Co₆Al₅Ga₃ in Pm (Pm order with 58% unlike pairs) was studied in HSE06 (remark: doubtful: it includes the strain energy of another functional's geometry), where its energy relative to the Pm order with 75% unlike pairs equals 2.664 meV/atom. Within HSE06, Hf₂CoNiSi₂Ge₂ in P1 (P1 order with 50% unlike pairs) (remark: doubtful: it includes the strain energy of another functional's geometry) is found to have an energy relative to the Pm order with 75% unlike pairs of 1.240 meV/atom.